formula  system  theory  remark  result
ZnO (space group P63mc) with 2.08% Nb occupancy of the Zn sites (8.8×10²⁰ Nb atoms per cm³)  periodic array of neutral dopants, at the undoped r2SCAN lattice, a competing form, site symmetry 3m  r2SCAN  not checked against measurements  energy relative to the preferred form with site symmetry m 0.07 eV; mean bond distance between the niobium atom and its first neighbours 2.001 angstrom; d_min(Nb–NN) 1.979 angstrom; max. Nb NN distance 2.065 angstrom; displacement Δr of Nb relative to the host lattice site 0.25 angstrom; total magnetic moment per dopant 1.45 μ_B
N-doped Si3Ge (P-4m2, 1.5×10²¹ cm⁻³, 4.17% of Si sites substituted)  ordered alloy, periodic array of neutral dopants, site beside 4 Si, at the undoped r2SCAN lattice, a competing form, site symmetry -42m  r2SCAN  not checked against measurements  energy relative to the preferred form with site symmetry m 0.25 eV; mean bond distance between the nitrogen atom and its first neighbours 2.045 angstrom; displacement Δr of N relative to the host lattice site 0.00 angstrom
monoclinic β-Ga2O3 (C2/m) with 2.78% of the O atoms replaced by H (1.6×10²¹ cm⁻³)  periodic array of neutral dopants, site beside 3 Ga (1 of them tetrahedral), at the undoped r2SCAN lattice, second-lowest competing form, moved to the site beside 4 Ga, site symmetry m  r2SCAN  not checked against measurements  energy relative to the preferred form with site symmetry m 0.25 eV; mean bond distance between the hydrogen atom and its first neighbours 2.159 angstrom; d_min(H–NN) 1.616 angstrom; max. H NN distance 2.409 angstrom; displacement Δr of H relative to the host lattice site 0.28 angstrom
β-Ga2O3 (C2/m) with Ge on 8.33% of the Ga sites (3.2×10²¹ cm⁻³)  periodic array of neutral dopants, site beside 4 O, at the undoped r2SCAN lattice, a competing form, moved to the site beside 6 O, site symmetry m  r2SCAN  not checked against measurements  energy relative to the preferred form with site symmetry m 0.08 eV; mean bond distance between the germanium atom and its first neighbours 1.947 angstrom; d_min(Ge–NN) 1.893 angstrom; max. Ge NN distance 2.012 angstrom; displacement Δr of Ge relative to the host lattice site 0.01 angstrom
monoclinic β-Ga2O3 (C2/m) with 4.17% of the Ga atoms replaced by In (1.6×10²¹ cm⁻³)  periodic array of neutral dopants, site beside 6 O, at the undoped r2SCAN lattice, a competing form, moved to the site beside 4 O, site symmetry m  r2SCAN  not checked against measurements  energy relative to the preferred form with site symmetry m 0.65 eV; mean bond distance between the indium atom and its first neighbours 2.002 angstrom; d_min(In–NN) 1.983 angstrom; max. In NN distance 2.014 angstrom; displacement Δr of In relative to the host lattice site 0.05 angstrom
heavily doped InGaZnO4 (R3m) in which 3.1×10²¹ niobium atoms per cm³ replace 25% of the gallium atoms  crystal with Ga and Zn in separate layers, periodic array of neutral dopants, at the undoped r2SCAN lattice, a competing form, site symmetry m  r2SCAN  not checked against measurements  energy relative to the preferred form with site symmetry m 0.04 eV; mean bond distance between the niobium atom and its first neighbours 1.990 angstrom; d_min(Nb–NN) 1.917 angstrom; max. Nb NN distance 2.078 angstrom; displacement Δr of Nb relative to the host lattice site 0.12 angstrom; total magnetic moment per dopant 1.13 μ_B
Br-doped SnO2 (P42/mnm, 2.08% of O sites substituted, 1.1×10²¹ cm⁻³)  periodic array of neutral dopants, at the undoped r2SCAN lattice, a competing form, site symmetry mm2  r2SCAN  not checked against measurements  energy relative to the preferred form with site symmetry m 0.05 eV; mean bond distance between the bromine atom and its first neighbours 2.438 angstrom; d_min(Br–NN) 2.392 angstrom; max. Br NN distance 2.461 angstrom; displacement Δr of Br relative to the host lattice site 0.09 angstrom